DFT results

AlNbO4 (space group #216), nitrogen atom occupying an oxygen lattice site, 1 out of 16 / DFT (PBEsol) / total spin magnetic moment of the cell 1 Bohr magnetons
chalcopyrite As2SnZn, vanadium atom occupying a zinc lattice site, 1 out of 8 / DFT (PBEsol) (remark: doubtful: the moment doesn't fit the electron count, so bands are partly filled on this k-mesh) / total spin magnetic moment of the cell 2.707 Bohr magnetons / largest atomic spin magnetic moment 1.918 Bohr magnetons
Br6SeTl2 (space group #87), neutral selenium-on-bromine antisite defect (site 1 of 2), 36-atom host supercell / WC / total spin magnetic moment of the cell 1 Bohr magnetons / largest atomic spin magnetic moment 0.601 Bohr magnetons
Al6Co2Ni3Ru (space group #25), neutral vacancy on the nickel sublattice (next to 8 Al, 2 Co, 3 Ni and 1 Ru), 24-atom host supercell / vdW-DF2 (remark: doubtful) / total spin magnetic moment of the cell 0.015 Bohr magnetons / largest atomic spin magnetic moment 0.021 Bohr magnetons